Formula  Case  Theory  Remark  Result
amorphous In-Ga oxide (In:Ga = 1:2)  Ga atom (with a share of the trapped electrons; neighbours O at 1.83, 1.92 and 1.98 Å; nearest metal Ga at 2.47 Å; 1.69 Å from the defect) at an O vacancy (charge 0; the missing O was bonded to 2 Ga; nearest metals Ga at 1.6 Å, Ga at 1.7 Å, Ga at 2.6 Å, In at 3.3 Å and In at 3.5 Å)  r2SCAN ΔSCF  not checked against measurements; a learned potential made the glass  ΔEB(Ga 2p) with respect to the pristine-film Ga average -0.17 eV
amorphous In-Ga-Zn-O (In:Ga:Zn = 1:3:6)  random atom, free of defects  r2SCAN ΔSCF  not checked against measurements; a learned potential made the glass  mean Ga 2p core-level binding-energy shift over 16 sites (relative to the Ga mean in the defect-free film) 0.00 eV; ΔBE(Ga 2p) relative to the Ga mean in the defect-free film (min of 16 sites) -0.35 eV; Ga 2p BE shift vs. the defect-free film's Ga mean (highest of 16 sites) 0.38 eV; 1σ scatter in ΔEB(Ga 2p) over 16 sites 0.22 eV; ΔEB(Ga 2p) relative to the Ga average in the defect-free film (mean of the 13 sites coordinated to 4 O) 0.03 eV; ΔEB(Ga 2p) relative to the Ga average in the defect-free film (mean of the 3 sites coordinated to 5 O) -0.15 eV
monoclinic Ga2O3  Te-for-O substitution, charge +2, on the O site with 3 Ga at 1.84 to 1.94 Å, atom: Ga with 5 O at 1.91 to 2.15 Å and 1 Te at 2.53 Å, 2.5 Å from the defect  HSE06 ΔSCF on r2SCAN geometries  such values missed their lab check, which had only other elements  Ga 2p core-level shift relative to the same site in the perfect crystal 0.55 eV; Ga 2p core-level binding energy shift relative to the average over Ga sites in the perfect crystal 0.50 eV
amorphous gallium zinc oxide with an atomic Ga:Zn ratio of 2:1  nearest metal to an H on metal at an O vacancy holding two H (charge +2)  LAK ΔSCF on r2SCAN geometries  not checked against measurements; a learned potential made the glass; without the cell's charged background, about 0.2 eV higher per unit of positive charge; most sites include a lasting rearrangement of the glass  mean shift in Ga 2p core-electron binding energy (ΔCEBE) across 7 sites where the atom is gallium, measured from that element's average in the defect-free film 0.30 eV; Ga 2p XPS binding-energy shift from the element's average in the defect-free film (lowest of 7 sites occupied by Ga) -0.06 eV; Ga 2p chemical shift with respect to the average Ga 2p binding energy in the defect-free film, highest of 7 sites where that atom is gallium 0.81 eV; chemical shift of the Ga 2p binding energy with respect to its average in the defect-free film, averaged over the 4 Ga atoms bound to 3 O and 1 H 0.19 eV; chemical shift of the Ga 2p binding energy with respect to its average in the defect-free film, averaged over the 3 Ga atoms bound to 4 O and 1 H 0.45 eV